{"formula": "P6_3/mmc Ta3AlC2(0001) contact to Fddd RuGa2(001)", "xc": "r2SCAN+rVV10 with HSE06 band edges", "remark": "this method failed a lab check: a barrier's change between two metals on one substrate", "electron injection barrier [eV]": 0.68, "hole injection barrier [eV]": -0.09}
{"formula": "GdSi on Si(001), with segregated S", "xc": "r²SCAN", "specific interfacial energy [J m⁻²]": 0.42}
{"formula": "diamond(111)/YB12 interface", "xc": "r²SCAN", "specific interfacial energy [J m⁻²]": 2.66}
{"formula": "AlGaAs2(110)/MoSi2 interface", "xc": "r2SCAN with HSE06 band edges", "remark": "this method failed a lab check: a barrier's change between two contacts on one III–V crystal; this method failed a lab check: a barrier's change between two nitrides or other such compounds on Si or Ge", "electron injection barrier [eV]": 0.93, "hole injection barrier [eV]": 0.81}
{"formula": "a-La0.7Mg0.3O1.35 deposited on 4H-SiC", "xc": "dielectric-dependent PBE0", "remark": "a learned potential made the glass", "calculated energy gap of the insulator [eV]": 5.189}
{"formula": "crystalline Au/a-ZrO2 interface, interfacial oxygen 2 nm⁻²", "xc": "r²SCAN", "remark": "a learned potential made the glass; this method failed its lab check", "effective work function (EWF) [eV]": 5.587}
{"formula": "La in place of Ti at the interface of C49-TiSi2(131) on Si(111)", "case": "1.3×10¹⁴ per cm²", "xc": "HSE", "remark": "an idealized interface; the same calculation in r2SCAN failed its lab check", "electron Schottky barrier height [eV]": 0.75, "Schottky barrier height for holes [eV]": 0.40}
{"formula": "P-62m NaO(10-10)/Pnma YF3(010) heterojunction", "xc": "r2SCAN+rVV10 with HSE06 band edges", "valence band offset of NaO with respect to YF3 [eV]": 4.65, "conduction band offset of NaO with respect to YF3 [eV]": -1.68}